DFT results

[r2SCAN+rVV10] LiAlSnSe4 (I-4, #82), (112)-oriented surface: surface energy = 0.67 J/m2
[r²SCAN] Ta2Ni3S8 (Pbam, #55): energy of formation = -0.87 eV/atom
[r²SCAN] Hf3Co4Si4 (Immm, #71): bulk modulus = 188 GPa
[fully quasi-harmonic phonons in HSE06 (with r2SCAN's k-mesh correction)] defect chalcopyrite mercury gallium telluride: mean linear thermal expansion at 300 K in the full quasi-harmonic approximation by HSE06 = 10.7 10⁻⁶/K
[r²SCAN] gadolinium tungstate (C2/c, #15) (remark: the magnetic order is undecided): net moment = 0.82 μB/atom
[r²SCAN] Hf9Cr4Fe (P63/mmc): energy of formation = 0.03 eV/atom
[HSE06] Bi3InTa4O16 (P1, #1): theoretical least direct gap = 4.33 eV, density = 9.05 g/cm³, energy above competing phases = 33 meV/atom
[r2SCAN+rVV10] GeTeS (P21/c, #14), (100)-oriented surface: surface energy = 0.15 J/m2
[r²SCAN] Ta5GaSn2 (I4/mcm, #140): ratio of the second-greatest to the greatest of the three principal plasma energies = 0.64, share of sunlight that a flat surface absorbs = 45 %, transmittance of daylight through a film 200 nm thick = 0.00 %, plasmonic quality −ε1/ε2 at 555 nm = 0.00, reflectance at 555 nm = 51 %, contrast of the reflectance between polarisations at 555 nm = 2 points
[r2SCANh] X2-scandium oxyorthosilicate: energy of formation = -3.60 eV/atom
[r²SCAN] CdBeSe2 (I-42d): density = 5.23 g/cm³, energy above competing phases = 28 meV/atom, cohesive energy = 3.31 eV/atom
[r²SCAN] MgPtSn2 (Cmcm): energy of formation = -0.41 eV/atom